- monoclinic In<sub>2</sub>GeS<sub>4</sub> (C2/m), electron carriers: HSE06 with spin–orbit coupling Seebeck coefficient at 600 K (doping 1e+18 per cm³) -561 μV/K, Seebeck coefficient at 600 K (doping 1e+19 per cm³) -365 μV/K, Seebeck coefficient at 600 K (doping 1e+20 per cm³) -188 μV/K, Seebeck coefficient at 600 K (doping 1e+21 per cm³) -59 μV/K
- monoclinic Sr<sub>2</sub>P<sub>2</sub>Se<sub>6</sub> (P2<sub>1</sub>/c), electron carriers: HSE06 with spin–orbit coupling Seebeck coefficient at 600 K (doping 1e+18 per cm³) -705 μV/K, Seebeck coefficient at 600 K (doping 1e+19 per cm³) -507 μV/K, Seebeck coefficient at 600 K (doping 1e+20 per cm³) -310 μV/K, Seebeck coefficient at 600 K (doping 1e+21 per cm³) -125 μV/K
- Sr2ZnTe2F2 (P-4m2), holes: r²SCAN with spin–orbit coupling Seebeck coefficient at 600 K (doping 1e+18 per cm³) 669 μV/K, Seebeck coefficient at 600 K (doping 1e+19 per cm³) 472 μV/K, Seebeck coefficient at 600 K (doping 1e+20 per cm³) 287 μV/K, Seebeck coefficient at 600 K (doping 1e+21 per cm³) 141 μV/K
- Er2Si2O7 (C2/m), electrons: r²SCAN with spin–orbit coupling Seebeck coefficient at 600 K (doping 1e+18 per cm³) -496 μV/K, Seebeck coefficient at 600 K (doping 1e+19 per cm³) -300 μV/K, Seebeck coefficient at 600 K (doping 1e+20 per cm³) -126 μV/K
- monoclinic ordered Cd<sub>0.5</sub>Zn<sub>0.5</sub>Te (Cm), holes in the valence band: HSE06 with spin–orbit coupling Seebeck coefficient at 600 K (doping 1e+18 per cm³) 545 μV/K, Seebeck coefficient at 600 K (doping 1e+19 per cm³) 351 μV/K, Seebeck coefficient at 600 K (doping 1e+20 per cm³) 181 μV/K, Seebeck coefficient at 600 K (doping 1e+21 per cm³) 56 μV/K
- monoclinic Ba<sub>2</sub>BiSbO<sub>6</sub>, holes in the valence band: HSE06 with spin–orbit coupling Seebeck coefficient at 600 K (doping 1e+18 per cm³) 678 μV/K, Seebeck coefficient at 600 K (doping 1e+19 per cm³) 480 μV/K, Seebeck coefficient at 600 K (doping 1e+20 per cm³) 286 μV/K, Seebeck coefficient at 600 K (doping 1e+21 per cm³) 108 μV/K
- monoclinic lithium tetrachloroaluminate (LiAlCl<sub>4</sub>) (P2<sub>1</sub>/c), holes in the valence band: HSE06 with spin–orbit coupling (remark: The holes are so heavy that they may hop rather than move in bands, which the calculation assumes) Seebeck coefficient at 600 K (doping 1e+18 per cm³) 831 μV/K, Seebeck coefficient at 600 K (doping 1e+19 per cm³) 633 μV/K, Seebeck coefficient at 600 K (doping 1e+20 per cm³) 434 μV/K, Seebeck coefficient at 600 K (doping 1e+21 per cm³) 236 μV/K
- CaMg5Bi4 (P-3m1), electrons: HSE06 with spin–orbit coupling Seebeck coefficient at 600 K (doping 1e+18 per cm³) -76 μV/K, Seebeck coefficient at 600 K (doping 1e+19 per cm³) -91 μV/K, Seebeck coefficient at 600 K (doping 1e+20 per cm³) -141 μV/K, Seebeck coefficient at 600 K (doping 1e+21 per cm³) -33 μV/K
- trigonal SrZrWO<sub>6</sub> (P-31c), holes in the valence band: r²SCAN with spin–orbit coupling Seebeck coefficient at 600 K (doping 1e+18 per cm³) 784 μV/K, Seebeck coefficient at 600 K (doping 1e+19 per cm³) 585 μV/K, Seebeck coefficient at 600 K (doping 1e+20 per cm³) 387 μV/K, Seebeck coefficient at 600 K (doping 1e+21 per cm³) 192 μV/K
- rhombohedral boron nitride, holes in the valence band: r²SCAN with spin–orbit coupling Seebeck coefficient at 600 K (doping 1e+18 per cm³) 761 μV/K, Seebeck coefficient at 600 K (doping 1e+19 per cm³) 562 μV/K, Seebeck coefficient at 600 K (doping 1e+20 per cm³) 364 μV/K, Seebeck coefficient at 600 K (doping 1e+21 per cm³) 168 μV/K
- Cu3TaTeSe2S (Cm), electrons: r²SCAN with spin–orbit coupling Seebeck coefficient at 600 K (doping 1e+18 per cm³) -705 μV/K, Seebeck coefficient at 600 K (doping 1e+19 per cm³) -507 μV/K, Seebeck coefficient at 600 K (doping 1e+20 per cm³) -310 μV/K, Seebeck coefficient at 600 K (doping 1e+21 per cm³) -120 μV/K
- orthorhombic strontium arsenide (Sr<sub>3</sub>As<sub>2</sub>) (Pnma), electron carriers: r²SCAN with spin–orbit coupling Seebeck coefficient at 600 K (doping 1e+18 per cm³) -573 μV/K, Seebeck coefficient at 600 K (doping 1e+19 per cm³) -382 μV/K, Seebeck coefficient at 600 K (doping 1e+20 per cm³) -231 μV/K, Seebeck coefficient at 600 K (doping 1e+21 per cm³) -109 μV/K
- orthorhombic La<sub>3</sub>NbO<sub>7</sub> (Pnma), holes in the valence band: HSE06 with spin–orbit coupling Seebeck coefficient at 600 K (doping 1e+18 per cm³) 717 μV/K, Seebeck coefficient at 600 K (doping 1e+19 per cm³) 518 μV/K, Seebeck coefficient at 600 K (doping 1e+20 per cm³) 321 μV/K, Seebeck coefficient at 600 K (doping 1e+21 per cm³) 132 μV/K
- rhombohedral K<sub>2</sub>Ca(CO<sub>3</sub>)<sub>2</sub> (R-3m), electron carriers: r²SCAN with spin–orbit coupling Seebeck coefficient at 600 K (doping 1e+18 per cm³) -579 μV/K, Seebeck coefficient at 600 K (doping 1e+19 per cm³) -382 μV/K, Seebeck coefficient at 600 K (doping 1e+20 per cm³) -201 μV/K, Seebeck coefficient at 600 K (doping 1e+21 per cm³) -88 μV/K
- monoclinic calcium molybdate (CaMoO<sub>4</sub>) (C2/m), electron carriers: HSE06 with spin–orbit coupling Seebeck coefficient at 600 K (doping 1e+18 per cm³) -684 μV/K, Seebeck coefficient at 600 K (doping 1e+19 per cm³) -486 μV/K, Seebeck coefficient at 600 K (doping 1e+20 per cm³) -290 μV/K, Seebeck coefficient at 600 K (doping 1e+21 per cm³) -111 μV/K
- β-barium hydroxide, holes in the valence band: r²SCAN with spin–orbit coupling (remark: The holes are so heavy that they may hop rather than move in bands, which the calculation assumes) Seebeck coefficient at 600 K (doping 1e+18 per cm³) 771 μV/K, Seebeck coefficient at 600 K (doping 1e+19 per cm³) 572 μV/K, Seebeck coefficient at 600 K (doping 1e+20 per cm³) 375 μV/K, Seebeck coefficient at 600 K (doping 1e+21 per cm³) 185 μV/K
- GaGeSe (R-3m), holes: r²SCAN with spin–orbit coupling (remark: The undoped crystal's own electrons and holes change the coefficient by 10 μV/K or more up to 10¹⁸ per cm³ at 900 K, and the second set's often at heavier doping and lower temperature too. Those values hang on the gap, and on giving electrons and holes the same relaxation time. r2SCAN usually makes a gap too narrow. HSE06 gives these bands a gap of 0.98 eV) Seebeck coefficient at 600 K (doping 1e+18 per cm³) 526 μV/K, Seebeck coefficient at 600 K (doping 1e+19 per cm³) 333 μV/K, Seebeck coefficient at 600 K (doping 1e+20 per cm³) 160 μV/K, Seebeck coefficient at 600 K (doping 1e+21 per cm³) 57 μV/K
- BaMgSiS4 (P21/m), holes: r²SCAN with spin–orbit coupling Seebeck coefficient at 600 K (doping 1e+18 per cm³) 687 μV/K, Seebeck coefficient at 600 K (doping 1e+19 per cm³) 488 μV/K, Seebeck coefficient at 600 K (doping 1e+20 per cm³) 291 μV/K, Seebeck coefficient at 600 K (doping 1e+21 per cm³) 97 μV/K
- orthorhombic Rb<sub>2</sub>LiPO<sub>4</sub> (Cmc2<sub>1</sub>), electron carriers: HSE06 with spin–orbit coupling Seebeck coefficient at 600 K (doping 1e+18 per cm³) -484 μV/K, Seebeck coefficient at 600 K (doping 1e+19 per cm³) -288 μV/K, Seebeck coefficient at 600 K (doping 1e+20 per cm³) -117 μV/K
- HfPtGe (Pnma), holes: r²SCAN with spin–orbit coupling (remark: The undoped crystal's own electrons and holes change the coefficient by 10 μV/K or more up to 10²⁰ per cm³ at 300 K, up to 10²¹ at 600 K and up to 10²¹ at 900 K, and the second set's often at heavier doping and lower temperature too. Those values, of which some even have their sign reversed, hang on the overlap, and on giving electrons and holes the same relaxation time. HSE06 gives these bands no gap) Seebeck coefficient at 600 K (doping 1e+18 per cm³) -17 μV/K, Seebeck coefficient at 600 K (doping 1e+19 per cm³) -15 μV/K, Seebeck coefficient at 600 K (doping 1e+20 per cm³) 11 μV/K, Seebeck coefficient at 600 K (doping 1e+21 per cm³) 78 μV/K
- monoclinic BaAl<sub>2</sub>P<sub>2</sub> (P2<sub>1</sub>/c), holes in the valence band: r²SCAN with spin–orbit coupling (remark: The undoped crystal's own electrons and holes change the coefficient by 10 μV/K or more up to 10¹⁸ per cm³ at 900 K, and the second set's often at heavier doping and lower temperature too. Those values hang on the gap, and on giving electrons and holes the same relaxation time. r2SCAN usually makes a gap too narrow. HSE06 gives these bands a gap of 1.56 eV) Seebeck coefficient at 600 K (doping 1e+18 per cm³) 656 μV/K, Seebeck coefficient at 600 K (doping 1e+19 per cm³) 458 μV/K, Seebeck coefficient at 600 K (doping 1e+20 per cm³) 260 μV/K, Seebeck coefficient at 600 K (doping 1e+21 per cm³) 80 μV/K
- orthorhombic Al<sub>5</sub>Sb<sub>3</sub>Te<sub>3</sub> (Pmm2), holes in the valence band: HSE06 with spin–orbit coupling Seebeck coefficient at 600 K (doping 1e+18 per cm³) 571 μV/K, Seebeck coefficient at 600 K (doping 1e+19 per cm³) 373 μV/K, Seebeck coefficient at 600 K (doping 1e+20 per cm³) 181 μV/K, Seebeck coefficient at 600 K (doping 1e+21 per cm³) 38 μV/K
- β-Ca<sub>3</sub>Al<sub>2</sub>N<sub>4</sub>, electron carriers: r²SCAN with spin–orbit coupling Seebeck coefficient at 600 K (doping 1e+18 per cm³) -623 μV/K, Seebeck coefficient at 600 K (doping 1e+19 per cm³) -425 μV/K, Seebeck coefficient at 600 K (doping 1e+20 per cm³) -232 μV/K, Seebeck coefficient at 600 K (doping 1e+21 per cm³) -78 μV/K
- Nb3TeCl7 (P-3m1), holes: r²SCAN with spin–orbit coupling (remark: The undoped crystal's own electrons and holes change the coefficient by 10 μV/K or more up to 10¹⁸ per cm³ at 600 K and up to 10²⁰ at 900 K, and the second set's often at heavier doping and lower temperature too. Those values, of which some even have their sign reversed, hang on the gap, and on giving electrons and holes the same relaxation time. r2SCAN usually makes a gap too narrow. HSE06 gives these bands a gap of 1.57 eV; The holes are so heavy that they may hop rather than move in bands, which the calculation assumes) Seebeck coefficient at 600 K (doping 1e+18 per cm³) 582 μV/K, Seebeck coefficient at 600 K (doping 1e+19 per cm³) 542 μV/K, Seebeck coefficient at 600 K (doping 1e+20 per cm³) 345 μV/K, Seebeck coefficient at 600 K (doping 1e+21 per cm³) 147 μV/K
- columbite-type zinc metavanadate, holes in the valence band: r²SCAN with spin–orbit coupling Seebeck coefficient at 600 K (doping 1e+18 per cm³) 838 μV/K, Seebeck coefficient at 600 K (doping 1e+19 per cm³) 640 μV/K, Seebeck coefficient at 600 K (doping 1e+20 per cm³) 442 μV/K, Seebeck coefficient at 600 K (doping 1e+21 per cm³) 243 μV/K
- monoclinic titanium(IV) carbonate (Ti(CO<sub>3</sub>)<sub>2</sub>) (P2<sub>1</sub>/c), holes in the valence band: r²SCAN with spin–orbit coupling Seebeck coefficient at 600 K (doping 1e+18 per cm³) 787 μV/K, Seebeck coefficient at 600 K (doping 1e+19 per cm³) 589 μV/K, Seebeck coefficient at 600 K (doping 1e+20 per cm³) 393 μV/K, Seebeck coefficient at 600 K (doping 1e+21 per cm³) 209 μV/K
- tetragonal CuGa<sub>5</sub>S<sub>8</sub> (P-42m), electron carriers: r²SCAN with spin–orbit coupling Seebeck coefficient at 600 K (doping 1e+18 per cm³) -422 μV/K, Seebeck coefficient at 600 K (doping 1e+19 per cm³) -236 μV/K, Seebeck coefficient at 600 K (doping 1e+20 per cm³) -122 μV/K
- monoclinic ordered In<sub>0.75</sub>Al<sub>0.25</sub>N (Cm), holes in the valence band: HSE06 with spin–orbit coupling Seebeck coefficient at 600 K (doping 1e+18 per cm³) 666 μV/K, Seebeck coefficient at 600 K (doping 1e+19 per cm³) 469 μV/K, Seebeck coefficient at 600 K (doping 1e+20 per cm³) 284 μV/K, Seebeck coefficient at 600 K (doping 1e+21 per cm³) 152 μV/K
- orthorhombic cesium metavanadate (CsVO<sub>3</sub>) (Pbcm), electron carriers: r²SCAN with spin–orbit coupling (remark: The electrons are so heavy that they may hop rather than move in bands, which the calculation assumes) Seebeck coefficient at 600 K (doping 1e+18 per cm³) -817 μV/K, Seebeck coefficient at 600 K (doping 1e+19 per cm³) -619 μV/K, Seebeck coefficient at 600 K (doping 1e+20 per cm³) -420 μV/K, Seebeck coefficient at 600 K (doping 1e+21 per cm³) -220 μV/K
- Ca4AsNSe (No. 107), n-type carriers: r²SCAN with spin–orbit coupling Seebeck coefficient at 600 K (doping 1e+18 per cm³) -486 μV/K, Seebeck coefficient at 600 K (doping 1e+19 per cm³) -291 μV/K, Seebeck coefficient at 600 K (doping 1e+20 per cm³) -121 μV/K
- rhombohedral cadmium oxide (CdO) (R3m), holes in the valence band: r²SCAN with spin–orbit coupling (remark: The undoped crystal's own electrons and holes change the coefficient by 10 μV/K or more up to 10¹⁹ per cm³ at 300 K, up to 10²⁰ at 600 K and up to 10²⁰ at 900 K, and the second set's often at heavier doping and lower temperature too. Those values, of which some even have their sign reversed, hang on the gap, and on giving electrons and holes the same relaxation time. r2SCAN usually makes a gap too narrow. HSE06 gives these bands a gap of 1.05 eV) Seebeck coefficient at 600 K (doping 1e+18 per cm³) -108 μV/K, Seebeck coefficient at 600 K (doping 1e+19 per cm³) -48 μV/K, Seebeck coefficient at 600 K (doping 1e+20 per cm³) 282 μV/K, Seebeck coefficient at 600 K (doping 1e+21 per cm³) 163 μV/K
- monoclinic YAgSn<sub>2</sub>Se<sub>4</sub> (P2/m), holes in the valence band: r²SCAN with spin–orbit coupling (remark: The undoped crystal's own electrons and holes change the coefficient by 10 μV/K or more up to 10¹⁸ per cm³ at 600 K and up to 10¹⁹ at 900 K, and the second set's often at heavier doping and lower temperature too. Those values hang on the gap, and on giving electrons and holes the same relaxation time. r2SCAN usually makes a gap too narrow. HSE06 gives these bands a gap of 0.90 eV) Seebeck coefficient at 600 K (doping 1e+18 per cm³) 598 μV/K, Seebeck coefficient at 600 K (doping 1e+19 per cm³) 435 μV/K, Seebeck coefficient at 600 K (doping 1e+20 per cm³) 243 μV/K, Seebeck coefficient at 600 K (doping 1e+21 per cm³) 82 μV/K